Computed values

Within DFT (r2SCAN), monoclinic Zr4Ti3Co2 intermetallic in C2/m, #12 is found to have an electronic density of states at the Fermi level N(EF) of 0.92 per eV per atom. La12GaSi5 in Immm was studied in DFT (r2SCAN), where its electronic density of states at the Fermi level N(EF) equals 0.79 per eV per atom. SrIr2Zn3 in P6/mmm was studied in DFT (r2SCAN), where its electronic density of states at the Fermi level N(EF) equals 0.41 per eV per atom. Within DFT (r2SCAN), orthorhombic TaCoPd intermetallic in Cmcm, #63 is found to have an electronic density of states at the Fermi level N(EF) of 0.46 per eV per atom. monoclinic Mg6PdZn5 intermetallic in P2/m, #10 was studied in DFT (r2SCAN), where its electronic density of states at the Fermi level N(EF) equals 0.28 per eV per atom. monoclinic As2NRh2Sr2 in C2/m, #12 was studied in DFT (r2SCAN), where its electronic density of states at the Fermi level N(EF) equals 0.71 per eV per atom. tetragonal Mn3Al5 intermetallic in I4/mmm, #139 was studied in DFT (r2SCAN), where its electronic density of states at the Fermi level N(EF) equals 0.29 per eV per atom. Within r2SCAN+rVV10, ZnBi in P63/mmc is found to have an electronic density of states at the Fermi level N(EF) of 0.33 per eV per atom.